| Compound | System | Functional | Remark | NQCC C_Q for ¹⁷O [MHz] |
|---|---|---|---|---|
| amorphous Ga-Zn oxide (Ga:Zn = 1:5) | O atom (bonded to 4 Zn; 3.06 Å from the defect) at interstitial H (charge -1; as a hydroxyl; nearest metals Zn at 2.4 Å, Zn at 2.5 Å, Zn at 2.5 Å, Zn at 2.6 Å and Ga at 2.8 Å) | LAK on r2SCAN geometries | such values missed their lab check; a learned potential made the glass; metals trap two of the electrons, and in HSE06 such forms are almost never as stable as charge +1; includes a lasting rearrangement of the glass | -0.74 |